At the PBE level, TaNbMoP3 [P3m1] (+2% biaxial strain in the (0001) plane) shows a density of states within about 0.2 eV of the Fermi level of 0.365 states/eV per atom.
At the rSCAN level, BaSi [Cmcm, no. 63] (+3% isotropic strain within the (001) plane) shows a density of states within about 0.2 eV of the Fermi level of 0.317 states/eV per atom.
According to revPBE, CsCl-type RhIn [Pm-3m] has a density of states within about 0.2 eV of the Fermi level of 0.603 states/eV per atom and a mean Fermi velocity of 3.905 10⁵ m/s.
At the LDA level, Ge3Sn [C2/m] (+1.5% shear strain between [001] and [010]) shows a density of states within about 0.2 eV of the Fermi level of 0.084 states/eV per atom.
At the r2SCAN level, ThPd [Pnma] (+1% biaxial strain in the (001) plane) shows a density of states within about 0.2 eV of the Fermi level of 0.817 states/eV per atom, an energy relative to the unstrained cell of 1.063 meV/atom and a mean in-plane stress, positive in tension of 0.642 GPa.
At the PBE level, NiBi2 [C2/m] shows a density of states within about 0.2 eV of the Fermi level of 0.484 states/eV per atom.
According to PBE, V₂Co₃Cu₃ [C2/m, no. 12] (-1.5% [001] uniaxial strain) has a density of states within about 0.2 eV of the Fermi level of 0.665 states/eV per atom, an energy relative to the unstrained cell of 1.094 meV/atom and a uniaxial stress, positive in tension of -2.031 GPa.
At the PBE level, Sr2Hf2SiCl5 [Immm] (remark: doubtful) shows a density of states within about 0.2 eV of the Fermi level of 0.237 states/eV per atom.
At the LAK level, PbSnNb₂O₆ [P4/mmm, no. 123] (+2.4% isotropic strain within the (100) plane) shows a density of states within about 0.2 eV of the Fermi level of 0.432 states/eV per atom.
According to WC, RhCo₂ [P3̄m1, no. 164] (+2% isotropic strain within the (0001) plane) has a density of states within about 0.2 eV of the Fermi level of 1.151 states/eV per atom, a spin polarisation near the Fermi level of -6.04 % and a largest spin moment on one atom of 1.707 μB.
According to PBE+D3(BJ), In3O4Br [P4/mmm] (at 8 GPa) (remark: doubtful) has a density of states within about 0.2 eV of the Fermi level of 0.204 states/eV per atom.
According to LDA, Ni [Im3̄m, no. 229] has a density of states within about 0.2 eV of the Fermi level of 1.867 states/eV per atom and a mean Fermi velocity of 2.856 10⁵ m/s.
At the r2SCAN level, Sn₃Ge₃Si₄ [Imm2, no. 44] shows a density of states within about 0.2 eV of the Fermi level of 0.051 states/eV per atom.
At the PBE level, NbWC [P3m1] shows a density of states within about 0.2 eV of the Fermi level of 0.365 states/eV per atom and a mean Fermi velocity of 6.210 10⁵ m/s.
At the r2SCAN+rVV10 level, Ge₂PbC₃ [P3m1, no. 156] shows a density of states within about 0.2 eV of the Fermi level of 0.171 states/eV per atom.
At the r2SCAN level, Pt₄SiGe₃ [Pm, no. 6] (+3% isotropic strain within the (001) plane) shows a density of states within about 0.2 eV of the Fermi level of 0.243 states/eV per atom, an energy relative to the unstrained cell of 19.58 meV/atom and a mean in-plane stress, positive in tension of 6.226 GPa.